Simulation summary

Compound; Symmetry; Functional; Bulk modulus B [GPa]
Mg5HgS2Te4; P3m1; PET-OMat-S (machine-learned potential); 38
FrCsAgGaCl6; F-43m; PET-MAD-S 1.6 (machine-learned potential); 32
Rh2InSn; P4/mmm; PET-OMAD-S (machine-learned potential); 159
TiMoAl; P6_3/mmc; PET-MAD-S 1.6 (machine-learned potential); 154
Ta2HfMoP4; P3m1; PET-MAD-S 1.6 (machine-learned potential); 158
ScNi4Ga; F-43m; DFT-PBEsol; 173
NbRh2; Cmmm; PET-OMat-S (machine-learned potential); 231
Sc6Ga2N; Fm-3m; PET-OMat-S (machine-learned potential); 81
BaPtInSn2; Imm2; DFT-PBEsol; 67
Ni2CuGa; I-4m2; PET-OMat-S (machine-learned potential); 160
Sr2ScAlO6; Fm-3m; DFT-PBEsol; 148
CaAg2La; Fm-3m; DFT (r2SCAN); 50
HfTiMoNi; F-43m; hybrid DFT (HSE06); 170
Sc2InGa3N6; P-3m1; PET-OMAD-S+D3(BJ) (machine-learned potential); 216
Ba3In2As4; C2/m; DFT-PBEsol; 39
InGa2AlSb4; R3m; DFT-PBEsol; 49
MgBe2Se3; Cc; DFT-PBEsol; 66
VPtAl; F-43m; PET-MAD-S 1.6 (machine-learned potential); 153
CsBC; P6_3/mmc; DFT-PBEsol; 113
Ti2MoGe2Si4; C222; DFT-PBEsol; 165
Hg3PbSe4; P-43m; PET-OMAD-S (machine-learned potential); 45
KH4WNS4; I-4; optPBE-vdW; 13
CaZn2Al; R-3m; DFT-PBEsol; 51
PbSn3Se2S2; Cmmm; DFT-PBEsol; 58